| formula | space group | system | observed | theory | remark | result |
|---|---|---|---|---|---|---|
| ordered In0.25Ga0.75N | P-6m2 | - | - | DFT-r2SCAN | doubtful | mh* (harmonic average over directions) 0.371 m_0 |
| alpha-V2O5 | Pmmn | at 0.5 gigapascals | - | PBE+D3(BJ) | - | ΔV/V0 -1.222 % |
| PbGe3Si2N8 | Pm | - | - | mBJ | - | computed energy band gap 2.15 eV |
| PbSi5C2Ge4 | Cm | - | - | GFN1-xTB (tight binding) | - | shear modulus (VRH average) 44.71 GPa; aggregate Young's modulus Y (VRH) 114.9 GPa; Poisson's ratio from the Hill-averaged bulk and shear moduli 0.285; vL (polycrystal) 5.639 km s⁻¹; speed of sound (shear waves, polycrystal) 3.093 km s⁻¹; θD from elastic constants 380.7 K |
| SnGe3Se3Te | Pm | - | - | rev-vdW-DF2 | - | V/N 25.9 A^3/atom |
| B7N6P | I-4m2 | (001)-plane biaxial strain: +2.25% | - | DFT-PBEsol | - | lattice parameter a 2.696 angstrom; unit cell dimension c 26.07 angstrom; mass density 3.343 g/cm³; avg. NN distance rNN 1.623 angstrom; minimum first-shell coordination distance d_min of B 1.602 angstrom; d_max from B to its first coordination shell 1.608 angstrom |
| NbMo3N4 | P-6m2 | P-6m2 order with 6% unlike pairs | - | DFT-PBE | - | DOS near EF (about ±0.4 eV) 0.447 states/eV per atom; relative energy vs. P-3m1 ordering -0.266 meV atom⁻¹ |
| Lu2C2O7 | C2/m | - | - | DFT-PBEsol | - | computed lowest direct bandgap 4.183 eV |
| TiMo | Pm-3m | - | - | DFT (LDA) | - | formation enthalpy -0.08 eV/atom |
| La2ScV | Pmm2 | - | - | DFT-PBE | - | magnetic moment 0.56 μ_B/atom |
| Sc2Mn2N3Cl3 | P-6m2 | - | - | DFT-PBE | - | formation enthalpy -0.83 eV/atom |
| EuSe | Fm-3m | - | formation enthalpy -450.4 kJ/mol (298.15 K, derived from mean atomisation enthalpy, Knudsen effusion mass spectrometry) | DFT-PBEsol | - | formation enthalpy -2.09 eV/atom |